## tin monoxide (SnO) in P213
r2SCAN meta-GGA results
density ρ: 6.14 g/cm3
E_compound − E_competing phases: 143 meV/atom
cohesive energy: 4.27 eV per atom
experiment: SnO (P4/nmm): cohesive energy = 837.1 kJ/mol (atomisation enthalpy at 298 K); SnO (tP4, P4/nmm): density = 6.45 g/cm³

## ZnLa2BaTe5 in I4/mcm
HSE06 hybrid DFT results
E_form: -1.58 eV per atom

## Ni2YbAs2(1 1 2) in P4/nmm, spin-restricted
r2SCAN meta-GGA results
work function: 4.19 eV

## CoThGe in P63/mmc
r2SCAN with spin-orbit coupling in second variation results
K (r2SCAN): -3.68 MJ/m³
magnetocrystalline anisotropy energy per magnetic atom (r2SCAN): -1.37 meV
orbital magnetic moment of the most magnetic atom (r2SCAN): 0.120 μB

## Zr10Hf6LiO29N in P1
r2SCAN meta-GGA results
E_form: -3.50 eV per atom

## VGa3O7 in R3m
HSE06 hybrid DFT results
calculated bandgap energy: 5.00 eV

## Ti10O19 in P-1
r2SCAN meta-GGA results
volume: 10.4 Å3/atom

## NH4Cd2ClF4 in Pnma
HSE06 hybrid DFT results
calculated bandgap energy: 4.56 eV